1. RuNi3Cu4 in P-4m2: GGA-PBEsol volume 11.3 Å³ per atom
2. LaRu2GeSi in I4mm: PET-MAD-S 1.6 (machine-learned potential) bulk modulus 93 GPa
3. Sb4Se3Te3 in R-3m: r2SCAN+D3(BJ) (remark: doubtful: the gap is so narrow that the bands may be crossed or inverted) calculated band gap 0.09 eV [experimental value: Sb2Se1.5Te1.5 (alloy): optical gap = 0.09 eV (optical properties)]
4. Cd4Cu2S5O in C2/m: PBEsol+DMFT largest lasting moment of a d shell in the paramagnet 0.023 μB, largest instantaneous moment of a d shell 0.549 μB, mass enhancement of the quasiparticles 1.032
5. intermetallic Sr2IrCu in R3m: optB86b-vdW density of states within about 0.2 eV of the Fermi level 0.600 states/eV per atom, mean Fermi velocity 2.420 10⁵ m/s
6. UFe4C4 in I4/m: r²SCAN net moment 0.63 μB per atom
7. Sc3CoIn2 in P4/mmm: MACE-MPA-0 (machine-learned potential) elastic constant C44 53.24 GPa, Poisson's ratio (Hill average) 0.286, longitudinal speed of sound in a polycrystal 4.633 km/s, transverse speed of sound in a polycrystal 2.538 km/s, elastic Debye temperature 310.0 K
8. intermetallic Hf6Co4Cu5Au in Amm2, ε_[001] = -2.4%, uniaxial: AM05 density of states within about 0.4 eV of the Fermi level 0.736 states/eV per atom